Computed values

harmonic transition-state theory on RPBE//rev-vdW-DF2 gives the elementary step Rh(1,5-cyclooctadiene)(cyclopentadienyl)* + O* → Rh(cyclo[CH2CH2CHCHCH2CHCHCH])(cyclopentadienyl)* + OH* over Rh(100) (cod: 1,5-cyclooctadiene) (remark: a lower path, on which other bonds change too, may exist) a 200 °C forward rate constant per site at unit coverages, log10(k/s⁻¹) of -5.0, a 300 °C forward rate constant per site at unit coverages, log10(k/s⁻¹) of -1.9 and a 400 °C forward rate constant per site at unit coverages, log10(k/s⁻¹) of 0.3. harmonic transition-state theory on r2SCAN+rVV10//rev-vdW-DF2 predicts that the reaction Ir(cod)(Cp)* → Ir(cod)* + (Cp)* on Ir(111) precovered with 7.4 O per nm² (1.61 nm² cell, cod: 1,5-cyclooctadiene) (remark: the same calculation in rev-vdW-DF2 missed its lab check on clean surfaces' barriers; DFT didn't follow the whole path; may be too fast, as any rise to the separated fragments isn't counted) has a decadic logarithm of the forward rate coefficient in s⁻¹ at 200 °C of -6.4, a decadic logarithm of the forward rate coefficient in s⁻¹ at 300 °C of -2.9 and a decadic logarithm of the forward rate coefficient in s⁻¹ at 400 °C of -0.4.